crystal, space group, functional, result
BaSrCu₃CmO₇, "Pmm2, No. 25", r2SCAN+U, orbital-resolved DOS at E_F for Ba 5d (eV⁻¹ per Ba atom) 0.020; orbital-resolved DOS at E_F for Sr 4d (eV⁻¹ per Sr atom) 0.019; orbital-resolved DOS at E_F for Cu 3d (eV⁻¹ per Cu atom) 0.11; Fermi-level density of states projected onto Cm 6d orbitals (eV⁻¹ per Cm atom) 0.009; Fermi-level density of states projected onto Cm 5f orbitals (eV⁻¹ per Cm atom) 0.86; orbital-resolved DOS at E_F for O 2p (eV⁻¹ per O atom) 0.18
AlFe₃Sc₂, "R3̄m, No. 166", r²SCAN, avg. Bader vol. (Sc) 11.5 Å3; avg. Bader vol. (Fe) 18.6 Å3; avg. Bader vol. (Al) 13.1 Å3
Pd₂Ti₃Zn, "Pmmm, No. 47", r²SCAN, principal component of the electric field gradient at the palladium site 1.04 ×10²¹ V/m²; asymmetry parameter η of the Pd EFG tensor 0.33; magnitude of C_Q(Pd) 16.6 MHz; highest nuclear quadrupole resonance frequency of palladium 4.89 MHz; principal component of the electric field gradient at the zinc site -4.46 ×10²¹ V/m²; asymmetry parameter η of the Zn EFG tensor 0.29
full-Heusler Fe₂SiZr, -, r²SCAN, first-neighbor distance r(Fe–Si) 2.55 Å; first-neighbor distance r(Fe–Zr) 2.55 Å
BaNaO₈Ru₂, "C2/m, No. 12", r²SCAN, first-neighbor distance r(Ru–O) 1.74 Å; first-neighbor distance r(Na–O) 2.31 Å; first-neighbor distance r(Ba–O) 2.78 Å
Y5Mn2Bi, I4/mcm, r²SCAN, avg. Bader vol. (Y) 21.3 Å3; avg. Bader vol. (Mn) 33.1 Å3; avg. Bader vol. (Bi) 44.5 Å3
CdLiPS₄, "I4̄, No. 82", r²SCAN, avg. Bader vol. (Li) 3.7 Å3; avg. Bader vol. (Cd) 20.1 Å3; avg. Bader vol. (P) 10.3 Å3; avg. Bader vol. (S) 32.2 Å3
Co₅Ga₇Zr, "Imm2, No. 44", r²SCAN, shear elastic modulus 77.5 GPa; Young's modulus E 197 GPa; Poisson's ratio 0.27; density ρ 8.24 g/cm3; bulk modulus under hydrostatic loading 142 GPa; universal anisotropy index (5G_V/G_R + K_V/K_R − 6) 0.07
CaF₁₂Nb₂, "C2, No. 5", r2SCAN+rVV10, E_form -3.57 eV/atom
ordered RhGa₀.₅Al₀.₅, "P4/mmm, No. 123", r²SCAN, R at λ = 450 nm 45 %; R at λ = 550 nm 41 %; R at λ = 633 nm 45 %; R at λ = 650 nm 46 %
AgS₂ScSeSn, "Cmcm, No. 63", r2SCAN + SOC, r2SCAN band gap with spin-orbit coupling 0.92 eV
BiMg₂Sc, "P4/mmm, No. 123", r²SCAN, electronic density of states at the Fermi level N(E_F) 0.68 per eV per atom